Calculated properties

calcium aluminum titanium oxide CaAl<sub>2</sub>TiO<sub>6</sub> [R-3] / rigid-ion Morse (force field) / bulk modulus: 129 GPa
intermetallic TaZn<sub>2</sub>Al [P4/mmm] / HSE06 hybrid DFT / bulk modulus: 137 GPa
Al<sub>3</sub>PAsSb [Imm2] / DFT (PBEsol) / bulk modulus: 69 GPa
cesium potassium indium iodide CsK<sub>2</sub>In<sub>2</sub>I<sub>5</sub> [C2/m] / DFT (PBEsol) / bulk modulus: 14 GPa
Sn2NbTe2 [I4/mmm] / rVV10 / bulk modulus: 42 GPa
Sn4SSe2Te [R3m] / PET-MAD-S 1.6 (machine-learned potential) / bulk modulus: 29 GPa
ordered In<sub>0.75</sub>Al<sub>0.25</sub>Sb<sub>0.25</sub>As<sub>0.75</sub> [Pmm2] / DFT (PBEsol) / bulk modulus: 54 GPa
calcium yttrium tin nitride CaY<sub>2</sub>SnN [P4/mmm] / PET-MAD-S 1.6 (machine-learned potential) / bulk modulus: 77 GPa
CaIn2S3O [Cm] / DFT (PBEsol) / bulk modulus: 58 GPa
intermetallic HfRh<sub>2</sub>Co [P4/mmm] / MACE-MPA-0 (machine-learned potential) / bulk modulus: 186 GPa
B2 ScPt [Pm-3m] / DFT-LDA / bulk modulus: 162 GPa
LuCu4Au [F-43m] / HSE06 hybrid DFT / bulk modulus: 116 GPa